1. the reaction Ni(dmap)2* → Ni(CH3N(CH3)CHCH(CH3)O)(dmap)* + H* on Ni/Si-terminated NiSi(111) precovered with 5.2 Cl per nm², 1.54 nm² cell, dmap: 1-dimethylamino-2-propoxide: RPBE//rev-vdW-DF2 (remark: the layer rearranges into a higher form than its reference, and a lower one may exist; the search may have missed a lower arrangement of the layer; the reactant is unbound in this method, so this means little) E_a from the adsorbed reactant 1.37 eV